DFT results

Q: What does rVV10 give for PbMgSeTe (R3m) (remark: without LO-TO splitting)?
A: The ω_max(Γ) is 281 cm^-1.

Task: estimate the SevenNet-l3i5 (machine-learned potential) result for LaSbAl2O6 (I-42m) (remark: without LO-TO splitting).
Answer: ω_max(Γ) 715 cm^-1